| Crystal | Symmetry | Case | Functional | Remark | Energy relative to the Cm phase [meV per atom] |
|---|---|---|---|---|---|
| CuAu-type InGaAs₂ | - | - | DFT (LDA) | - | 6.21 |
| ilmenite-type ZnSiO3 | R-3 | - | revPBE+D3(BJ) | doubtful: it includes the strain energy of another functional's geometry | -232.9 |
| MgZnO₂ | #156 | - | r2SCAN+D4 | doubtful: it includes the strain energy of another functional's geometry | 2.01 |
| SiSn | #225 | - | DFT (r2SCAN) | doubtful: it includes the strain energy of another functional's geometry | 272.7 |
| rock-salt silicon carbide | #225 | - | PBE+D3 | doubtful: it includes the strain energy of another functional's geometry | -151.7 |
| orthorhombic perovskite lanthanum yttrium oxide | - | started as Pnma | DFT (LDA) | doubtful: it includes the strain energy of another functional's geometry | -25.33 |